1. monoclinic HfO2(-111) hydroxylated to 2.3 bridged and 2.3 terminal OH groups/nm², surface O atom (bonded to 2 Hf, and to C of the adsorbate; 0.8 Å below the adsorbate-free surface's top heavy atom) beside intact adsorbed HCHO, θ = 0.76 nm⁻²: HSE06 ΔSCF on r2SCAN+rVV10 geometries (remark: its lab check passed, but had no case like this; a bond of the surface opens) O 1s BE (vs. E_vac of the adsorbate-free surface, one-point calibration to experiment) 536.52 eV, O 1s CLS relative to the substrate component 1.32 eV
2. conversion of Ga(OH)2(OGaCl2(H2O))(H2O) into GaCl2(OH)(H2O) and Ga(OH)3(H2O) by reaction with H2O in water, in pure water, 1 M undissociated molecules, continuum solvation only: DLPNO-CCSD(T)/CBS//B3LYP-D4 plus ωB97M-V/SMD solvation (remark: checked against only a few measurements) Gibbs free energy of reaction at 25 °C 35.6 kJ mol⁻¹
3. the reaction Mo((CH3)3CN)2(N(CH3)2)2* → Mo((CH3)3CN)2(CH3NCH2)(N(CH3)2)* + H* on Si-terminated tetragonal MoSi2(112) precovered with 2.4 N(CH3)2 per nm², 1.65 nm² cell: rev-vdW-DF2 (remark: this method missed its lab check on clean surfaces' barriers) activation energy from the adsorbed reactant 1.79 eV, E_TS − E(gas-phase reactant) -0.38 eV
4. α-Al2O3, Ca_{Al}–Si_{Al} complex, charge -1, spin 1/2, about C1 symmetry, nucleus: O with 1 Si at 1.75 Å and 3 Al at 1.87 to 2.15 Å, 1.75 Å from the atom with the most spin: HSE06 (remark: this charge is never the stable one) ¹⁷O A-tensor eigenvalue of smallest magnitude -101 MHz, principal component of A(¹⁷O) with the second-largest magnitude -102 MHz, principal component of A(¹⁷O) with the largest absolute value -127 MHz, core correction A_1c to the ¹⁷O Fermi-contact hyperfine coupling 4.50 MHz